Computed values

Compound	Case	Functional	Remark	O 1s XPS binding energy shift (initial-state approximation) referenced to the mean of all O sites in the defect-free film [eV]	Change in the atom's initial-state O 1s binding energy on introducing the defect [eV]
low-density a-InGaZnO4 (ρ = 5.24 g/cm³)	O atom (neighbours Zn at 1.95 Å (which has 4 O), Zn at 1.96 Å (3 O), Zn at 2.05 Å (3 O), In at 2.13 Å (5 O); 3.35 Å from the defect) at an O vacancy (charge 0; the missing O was bonded to 1 In and 2 Zn; nearest metals Zn at 1.6 Å, In at 1.8 Å, Zn at 2.1 Å, Zn at 3.8 Å and In at 4.0 Å)	r2SCAN	not checked against measurements; a learned potential made the glass; with the core hole its sign may differ	0.32	0.42